Within PBEsol, Ag2Au5In3(0 0 1) surface (space group No. 15) (5.2 Å film) (remark: doubtful) is found to have a mean density of states in a window of roughly ±0.2 eV centred on EF of 0.425 states/eV per atom.
Within r²SCAN, Pd2Zn5(1 0 0) surface (space group No. 127) (8.7 Å film) is found to have a work function Φ of 4.4 eV.
Within HSEsol, NiRh3(1 1 0) surface (space group No. 47) (6.5 Å film) is found to have a mean density of states in a window of roughly ±0.2 eV centred on EF of 0.562 states/eV per atom, a spin polarization near the Fermi level of -34.01 % and a largest atomic spin magnetic moment of 1.437 Bohr magnetons.
C3Ta4Zr (space group No. 194) was studied in MACE-MPA-0 (machine-learned potential), where its bulk modulus B0 equals 244 GPa.
Within BEEF-vdW, NbTi5(0 1 0) surface (space group No. 38) (9.8 Å film) is found to have a work function Φ of 3.5 eV.
FrScSe2(11-20) surface (space group No. 194) (10.0 Å film) was studied in HSE06, where its surface energy σ equals 0.3 J/m2.
Within HSE12, the (11-20) surface of MgCdSSe (space group P3m1) (4.2 Å film) is found to have a calculated smallest direct gap of 4.045 eV.
Within PBEsol, a Co dopant on a Si site in thortveitite-type indium disilicate (1 in 8) is found to have a net magnetic moment of the simulation cell (spin only) of 5 Bohr magnetons and a largest atomic spin magnetic moment of 2.961 Bohr magnetons.